First-principles data

formula & space group & case & method & remark & E_form [eV] \\
\hline
tetragonal YCoSb2 & P4/nmm & neutral H in an interstitial position (H_i), 32-atom supercell, elemental reference states & DFT-r2SCAN & doubtful & 0.3 \\
tetragonal Y2RuIr3Ga4 & P-4m2 & neutral antisite Ir on the Ga sublattice (IrGa) (site 1 of 3), 30-atom supercell, elemental reference states & DFT-r2SCAN & - & 1.7 \\
orthorhombic RuRhAl12 & Amm2 & neutral Rh self-interstitial (Rh_i), 28-atom supercell, elemental reference states & BEEF-vdW & doubtful: it includes the strain energy of another functional's geometry & -0.8 \\
tetragonal Ca6MgGa & I4/mmm & neutral missing Mg atom (VMg), 32-atom supercell, elemental reference states & DFT-HSE06 & doubtful: it includes the strain energy of another functional's geometry & 0.4 \\
tetragonal PtNi3Al4 & I4/mmm & neutral missing Ni atom (VNi) (next to 8 Al, 5 Ni and 1 Pt), 32-atom supercell, elemental reference states & DFT-r2SCAN & - & 1.1 \\
Ba2TaO4 & I4/mmm & neutral Ba vacancy, 35-atom cell, from the pure elements & MACE-MPA-0 (machine-learned potential) & - & -0.1 \\
tetragonal BaPt2Zn2 & I4/mmm & neutral Pt self-interstitial (Pt_i), 25-atom supercell, elemental reference states & DFT-r2SCAN & - & 1.1 \\
Ru2CoNi3Al6 & P3m1 & neutral Al-on-Ru antisite (next to 8 Al, 3 Ni and 3 Ru), 48-atom cell, from the pure elements & DFT-HSE06 & doubtful: it includes the strain energy of another functional's geometry & 1.2 \\